Calculated properties

Within r2SCAN+rVV10, Sn2SSe3 in C2/m, monoclinic (remark: doubtful) is found to have a CBM effective mass of 0.29 m_0.

Within GGA-PBE, Ag11CuSn4 intermetallic in Pm, monoclinic is found to have a mean atomic volume of 19 Å3/atom.